Calculated properties

crystal	symmetry	system	theory	remark	result
orthorhombic Fe4 Ni5 Pd1	Pmmm, orthorhombic	(110) slab, 4.1 Å thick film	r²SCAN	-	magnetic moment per atom 1.6 Bohr magnetons per atom
orthorhombic La2 Lu1 O4 Te2 Y1	Amm2, orthorhombic	-	PBEsol	-	average electronic part of the relative permittivity 7.364; n<sub>∞</sub> (orientational average) 2.714
hexagonal Al1 Pt1 Ti1	P6<sub>3</sub>/mmc, hexagonal	neutral vacant titanium site, 36-site supercell, all Δμ = 0 relative to the elemental phases	PBEsol	-	formation energy 2.0 eV
Cr3Si-type Mo<sub>3</sub>Pt	-	scandium substituting for molybdenum, 1 in every 24 substituted	PBEsol	-	density of states within about 0.4 eV of the Fermi energy 1.008 states/eV per atom
Pd3 V1	-	thin film exposing the (111) face, thickness ≈ 11 Å, Zn substituted for the outermost Pd	PBEsol	-	density of states within about 0.2 eV of the Fermi energy 1.161 states/eV per atom; electron spin polarization in an energy window around E<sub>F</sub> 65.02 %; highest spin moment of any atom 2.280 μB
rock salt SrPo	-	(110) slab, 11.9 Å thick film	HSE06	-	electron affinity χ 2.7 eV
rhombohedral Ir1 K1 Se2	R-3m, rhombohedral	(11-20) slab, 5.8 Å thick film	PET-OMAD-S (machine-learned potential)	-	E<sub>surf</sub> 0.9 J m-2
anticotunnite Li<sub>2</sub>S	-	(010) slab, 9.4 Å thick film	HSE06	-	IP 5.7 eV
TlSe-type InGaSe<sub>2</sub>	I4/mcm, tetragonal	(100) slab, 12.1 Å thick film	r²SCAN+D3(BJ)-ATM	-	density of states within about 0.2 eV of the Fermi energy 0.154 states/eV per atom
triclinic Sb2 Se5 Sn1	P1, triclinic	neutral vacant antimony site (site 1 of 2), 32 atoms/cell	r²SCAN+D3(BJ)	-	calculated maximum gap around the Fermi energy 0.979 eV; calculated energy separation between the highest filled and lowest empty states 0.592 eV
hexagonal Al1 Fe1 Gd3 S7	P6<sub>3</sub>, hexagonal	-	ωB97X	doubtful: the run may have ended in a false, metastable or unconverged electronic or spin state	calculated maximum gap around the Fermi energy 7.810 eV; calculated energy separation between the highest filled and lowest empty states 7.810 eV
monoclinic In2 O7 Ti2	C2/m, monoclinic	(110) slab, 10.4 Å thick film	HSE06	-	mean nearest-neighbor separation 1.869 angstrom; film thickness t from the outermost nuclear positions 9.595 angstrom; minimum atomic pair distance r<sub>min</sub> 1.788 angstrom